Computed values

formula & space group & case & method & remark & energy of formation [eV] \\
\hline
FeSO4 & Pmn21 & neutral O vacancy (site 1 of 3), 24-atom cell, from the pure elements & r²SCAN+rVV10 & not the ground state; doubtful: it includes the strain energy of another functional's geometry & 2.8 \\
Ti10VSb5 & C2 & neutral Ti vacancy (15-fold site), 32-atom cell, from the pure elements & DFT-LDA & doubtful: it includes the strain energy of another functional's geometry & 2.1 \\
Hf6RhSn2 & P-62m & neutral Hf on the Sn site, relative to the pure elements, supercell of 27 atoms & GGA-PBEsol & - & 1.5 \\
tetragonal Mg2CoH5 & - & neutral H vacancy (site 2 of 2), relative to the pure elements, supercell of 32 atoms & PET-OMat-S (machine-learned potential) & - & 0.9 \\
GaAl3P2As2 & P3m1 & neutral Al vacancy (next to 1 As and 3 P), relative to the pure elements, supercell of 32 atoms & DFT-LDA & doubtful: it includes the strain energy of another functional's geometry & 4.7 \\
Y4Sb3Bi & Pm-3m & neutral Y vacancy (next to 6 Sb), relative to the pure elements, supercell of 32 atoms & GGA-PBEsol & - & 4.9 \\
WMo3S3Te5 & Pm & neutral S on the Te site (site 2 of 5), relative to the pure elements, supercell of 24 atoms & rVV10 & - & -1.0 \\
Cd5ZnS2Se4 & Cm & neutral interstitial Zn, relative to the pure elements, supercell of 36 atoms & optB88-vdW & doubtful: it includes the strain energy of another functional's geometry & 1.7 \\